Simulation summary

Calculations on an O atom (neighbours Ga at 1.87 Å (which has 3 O), Zn at 1.95 Å (4 O), Zn at 1.95 Å (4 O); 3.22 Å from the defect) at an O vacancy with one H 2.5 Å away (charge 0; as H on metal; the missing O was bonded to 1 In, 1 Ga and 2 Zn; the metals nearest to the vacant site are Ga at 1.8 Å, Zn at 2.1 Å, In at 2.4 Å, Zn at 2.5 Å and Ga at 3.3 Å) in amorphous In-Ga-Zn-O (In:Ga:Zn = 1:1:4) with LAK on r²SCAN geometries (remark: not checked against measurements; a learned potential made the glass; this form is never the stable one in HSE06) yield an isotropic ¹⁷O hyperfine coupling of -50.5 MHz, a principal ¹⁷O hyperfine value (smallest in size) of -37.4 MHz, a principal ¹⁷O hyperfine value (middle in size) of -37.7 MHz and a principal ¹⁷O hyperfine value (largest in size) of -76.3 MHz.